Li2Sr2PSb (P-6m2, #187)
functional: DFT (r2SCAN)
hole mass (harmonic mean over directions): 0.296 m_e